First-principles data

Mg3GeSb4(BF4)4F18 in R-3
functional: DD-r2SCANH with spin-orbit coupling
E_g^dir − E_g (DD-r2SCANH): 0.05 eV

chalcopyrite zinc germanium arsenide
functional: DD-r2SCANH with spin-orbit coupling
E_g^dir − E_g (DD-r2SCANH): 0.00 eV

wurtzite-stannite copper cadmium germanium sulfide in Pmn21
functional: DD-r2SCANH with spin-orbit coupling
E_g^dir − E_g (DD-r2SCANH): 0.00 eV

rhombohedral LiIn4AlSe3S5 in R3m
functional: DD-r2SCANH with spin-orbit coupling
E_g^dir − E_g (DD-r2SCANH): 0.07 eV

rhombohedral sodium hexafluorotitanate in R3
functional: DD-r2SCANH
E_g^dir − E_g (DD-r2SCANH): 0.00 eV

Cs4Te3SeS2 in P-1
functional: DD-r2SCANH with spin-orbit coupling
E_g^dir − E_g (DD-r2SCANH): 0.11 eV

Li2Ga3AlAs2Te4 in Cm
functional: DD-r2SCANH with spin-orbit coupling
E_g^dir − E_g (DD-r2SCANH): 0.00 eV

BeAl5C2N3 in R3m
functional: DD-r2SCANH
E_g^dir − E_g (DD-r2SCANH): 0.71 eV

orthorhombic SiB4O8 in Pba2
functional: DD-r2SCANH
E_g^dir − E_g (DD-r2SCANH): 0.24 eV

rhombohedral Mg2In4Se3S5 in R3m
functional: DD-r2SCANH with spin-orbit coupling
E_g^dir − E_g (DD-r2SCANH): 0.00 eV

orthorhombic RbKSi6As6 in Pmc21
functional: DD-r2SCANH with spin-orbit coupling
E_g^dir − E_g (DD-r2SCANH): 0.03 eV

orthorhombic RbBiF4 in Pnma
functional: DD-r2SCANH with spin-orbit coupling
E_g^dir − E_g (DD-r2SCANH): 0.14 eV

orthorhombic Cd3InAsSe2S in Pmm2
functional: DD-r2SCANH with spin-orbit coupling
E_g^dir − E_g (DD-r2SCANH): 0.00 eV

orthorhombic barium disilicide in Pnma
functional: DD-r2SCANH with spin-orbit coupling
E_g^dir − E_g (DD-r2SCANH): 0.14 eV

tetragonal Pb2TiO4 in P42/mbc
functional: DD-r2SCANH with spin-orbit coupling
E_g^dir − E_g (DD-r2SCANH): 0.11 eV

CsTaF6 in R-3
functional: DD-r2SCANH with spin-orbit coupling
E_g^dir − E_g (DD-r2SCANH): 0.10 eV